initially clean Al(100) with 12.6 F atoms added per nm², recoil ejection of Al from the surface, kick along the outward normal to the Al atom, which has 6 Al-F and 2 Al-Al bonds to the surface and lies 1.16 Å below the highest atom, 1.27 nm² cell at 0 K, one trajectory after a recoil of 13.11 eV by r2SCAN molecular dynamics -> force pulling the Al back (at 5.74 fs) 9.52 eV/Å, force pulling the Al back (at 12.86 fs) 5.92 eV/Å, force pulling the Al back (at 20.32 fs) 1.67 eV/Å, force pulling the Al back (at 30.25 fs) 0.70 eV/Å, force pulling the Al back (at 40.91 fs) 0.68 eV/Å, force pulling the Al back (at 50.21 fs) 0.86 eV/Å